First-principles data

[optB86b-vdW on r2SCAN geometries] TiN (Fm-3m), substitutional Rh impurity at the Ti site (Rh_Ti), chemical-potential range limited by precipitation of the pure elements or by vacancies forming spontaneously, without other compounds as competing phases (remark: not checked against measurements): solution energy (Ti-rich, Rh from bulk Rh) = 5.02 eV, solution energy (N-rich, Rh from bulk Rh) = 2.50 eV
[DFT-r2SCAN] V2N (P-31m), substitutional Bi impurity at the N site (Bi_N), lowest-energy inequivalent site (remark: not checked against measurements): solution energy (against bulk Bi and N2) = 11.00 eV
[PBEsol on r2SCAN geometries] interstitial Co atom in Si-rich hydrogenated amorphous silicon nitride (a-SiN:H) containing 13 at.% H, q = -1, midgap Fermi level, mean over the most stable site in each supercell (remark: not checked against measurements; the glass is a bond-switching model; this method may prefer other sites): solution energy (against bulk Co) = 1.06 eV, solution energy (against a free Co atom) = -4.76 eV
[DD-PBE0 on r2SCAN geometries] excess Ir atom in non-crystalline In2O3, q = -1, midgap Fermi level, mean over the most stable site in each supercell (remark: not checked against measurements; a learned potential made the glass; charge or spin leaves the guest in some cells; an electronic state is unsure): solution energy (against a free Ir atom) = -3.49 eV
[PBEsol on r2SCAN geometries] RuTi (Pm-3m), substitutional Fe impurity at the Ti site (Fe_Ti), chemical-potential range limited by precipitation of the pure elements or by vacancies forming spontaneously, without other compounds as competing phases (remark: not checked against measurements): solution energy (Ru-rich, Fe from bulk Fe) = 0.44 eV, solution energy (Ti-rich, Fe from bulk Fe) = 1.95 eV
[DFT-r2SCAN] Ni2Al3 (P-3m1), substitutional Co impurity at the Ni site (Co_Ni) (remark: not checked against measurements): solution energy (against bulk Co and bulk Ni) = 0.58 eV
[DFT-r2SCAN] Mo2C (Pbcn), F trapped at a vacancy of C, F next to 4 Mo and 2 C, including the vacancy's formation, F taken from HF with release of H2, removed C referred to the pure element (remark: not checked against measurements): solution energy (without zero-point energy) = 3.42 eV, solution energy (with zero-point energy) = 3.39 eV
[optB86b-vdW on r2SCAN geometries] Ni2Si (Pnma), substitutional Nb impurity at the Ni site (Nb_Ni), lowest-energy inequivalent site (remark: not checked against measurements): solution energy (against bulk Nb and bulk Ni) = 0.90 eV
[RPBE on r2SCAN geometries] OsAl (Pm-3m), substitutional Ga impurity at the Os site (Ga_Os), chemical-potential range limited by precipitation of the pure elements or by vacancies forming spontaneously, without other compounds as competing phases (remark: not checked against measurements): solution energy (Os-rich, Ga from bulk Ga) = 0.47 eV, solution energy (Al-rich, Ga from bulk Ga) = -0.26 eV
[RPBE on r2SCAN geometries] Ta4N5 (I4/m), substitutional Nb impurity at the Ta site (Nb_Ta), chemical-potential range limited by precipitation of the pure elements or by vacancies forming spontaneously, without other compounds as competing phases (remark: not checked against measurements): solution energy (Ta-rich, Nb from bulk Nb) = -0.01 eV, solution energy (N-rich, Nb from bulk Nb) = -1.78 eV
[PBEsol on r2SCAN geometries] CoSi2 (Fm-3m), substitutional Fe impurity at the Co site (Fe_Co) (remark: not checked against measurements): solution energy (against bulk Fe and bulk Co) = 0.62 eV
[PBE0-D3(BJ) on r2SCAN+rVV10 geometries] amorphous-phase InGaZnO4, one N2 molecule, lowest-energy interstitial site of one cell, centre 1.25 Å from the nearest pristine host atom, shortest contact with the host N···In 2.45 Å (remark: not checked against measurements; a learned potential made the glass; bonds of the glass change): solution energy (from the free gas, negative if bound) = 1.26 eV
[optB86b-vdW on r2SCAN geometries] W (Pm-3n), Ti on W's site, the lowest of the inequivalent sites (remark: not checked against measurements): solution energy (against bulk Ti) = -0.46 eV
[DD-PBE0 on r2SCAN geometries] excess W atom in non-crystalline GeS2, q = +3, midgap Fermi level, mean over the most stable site in each supercell (remark: not checked against measurements; a learned potential made the glass; charge or spin leaves the guest in some cells; the guest binds to a flaw of the glass in some cells): solution energy (against a free W atom) = -4.84 eV
[RPBE on r2SCAN geometries] TiAl3 (I4/mmm), substitutional Nb impurity at the Al site (Nb_Al), lowest-energy inequivalent site (remark: not checked against measurements): solution energy (against bulk Nb and bulk Al) = 0.55 eV
[optB86b-vdW on r2SCAN geometries] Ti2CN (I41/amd), Nb on Ti's site, an ordered alloy (remark: not checked against measurements): solution energy (against bulk Nb and bulk Ti) = 1.05 eV
[PBEsol on rescaled r2SCAN geometries] Ti5Si3 (P63/mcm), one N atom captured by the Ti monovacancy, ground-state Ti vacancy site, 5 Ti around N, vacancy formation counted, N referenced to gas-phase N2, removed Ti to the element (remark: not checked against measurements; a site further from the vacancy may bind it more): solution energy (without zero-point energy) = 0.08 eV, solution energy (with zero-point energy from r2SCAN) = 0.09 eV
[PBEsol on r2SCAN geometries] Nb2N (P-31m), K on Nb's site, rich limits set by the pure elements or spontaneous vacancies, ignoring other compounds (remark: not checked against measurements): solution energy (Nb-rich, K from bulk K) = 5.34 eV, solution energy (N-rich, K from bulk K) = 3.73 eV
[RPBE on r2SCAN geometries] NbAl3 (I4/mmm), substitutional Au impurity at the Nb site (Au_Nb) (remark: not checked against measurements): solution energy (against bulk Au and bulk Nb) = 1.83 eV
[DFT-r2SCAN] excess Rh atom in non-crystalline LaAlO3, q = -1, midgap Fermi level, mean over the most stable site in each supercell (remark: not checked against measurements; a learned potential made the glass): solution energy (against bulk Rh) = 3.00 eV, solution energy (against a free Rh atom) = -2.41 eV
[DFT-r2SCAN] RhSi (Pnma), substitutional Sc impurity at the Rh site (Sc_Rh) (remark: not checked against measurements): solution energy (against bulk Sc and bulk Rh) = 1.28 eV
[RPBE on r2SCAN geometries] MoP (P-6m2), substitutional Mg impurity at the Mo site (Mg_Mo), chemical-potential range limited by precipitation of the pure elements or by vacancies forming spontaneously, without other compounds as competing phases (remark: not checked against measurements): solution energy (Mo-rich, Mg from bulk Mg) = 1.56 eV, solution energy (P-rich, Mg from bulk Mg) = 0.30 eV
[optB86b-vdW on r2SCAN geometries] IrSi (Pnma), Nb at an interstitial site (Nb_i) (remark: not checked against measurements; it pushes an atom of Ir off its site): solution energy (against bulk Nb) = 2.02 eV
[DFT-r2SCAN] TaN (P-62m), one B atom captured by the Ta monovacancy, ground-state Ta site, CN of B = 2 N, including the cost of creating the vacancy, B delivered from B2H6 with H2 evolved, Ta to its elemental state (remark: not checked against measurements): solution energy (without zero-point energy) = 4.36 eV, solution energy (with zero-point energy) = 4.03 eV
[optB86b-vdW on r2SCAN geometries] IrAl (Pm-3m), Ge on Al's site (remark: not checked against measurements): solution energy (against bulk Ge and bulk Al) = 2.55 eV
[PBEsol on r2SCAN geometries] an extra In atom in amorphous Ru50Zr50, relaxed from the largest voids, mean over sites (remark: not checked against measurements; a learned potential made the glass): solution energy (against bulk In) = -0.04 eV
[DFT-r2SCAN] Re (P63/mmc), La at a substitutional site (La_Re) (remark: not checked against measurements; may not be converged with the cell's size): solution energy (against bulk La) = 4.09 eV
[PBEsol on r2SCAN geometries] excess Mo atom in non-crystalline Y2O3, q = +6, midgap Fermi level, mean over the most stable site in each supercell (remark: not checked against measurements; a learned potential made the glass; the glass settled further in some cells): solution energy (against bulk Mo) = 2.09 eV, solution energy (against a free Mo atom) = -5.03 eV
[PBEsol on r2SCAN geometries] excess Co atom in non-crystalline LaAlO3, q = 0, average of the lowest-energy sites of the cells (remark: not checked against measurements; a learned potential made the glass): solution energy (against bulk Co) = 2.44 eV, solution energy (against a free Co atom) = -3.38 eV
[DFT-r2SCAN] Au (Fm-3m), F at an interstitial site (F_i), most favorable site, F 4-fold coordinated to Au, μ_F referenced to HF consumed and H2 formed (remark: not checked against measurements): solution energy (without zero-point energy) = 2.62 eV, solution energy (with zero-point energy) = 2.56 eV
[PBEsol on r2SCAN geometries] extra iridium atom in amorphous SiO2 with an OH content of one group per six Si atoms, q = +2, midgap Fermi level, mean over the most stable site in each supercell (remark: not checked against measurements; the glass is a bond-switching model): solution energy (against bulk Ir) = 7.40 eV, solution energy (against a free Ir atom) = -0.98 eV
[r2SCAN+rVV10 on rescaled r2SCAN geometries] W2C (P-31m), Cl trapped at a vacancy of W, Cl next to 3 W and 5 C, host C displaced off the lattice sites, including the vacancy's formation, Cl taken from Cl2 gas, removed W referred to the pure element (remark: not checked against measurements): solution energy (without zero-point energy) = 2.72 eV, solution energy (with zero-point energy from r2SCAN) = 2.77 eV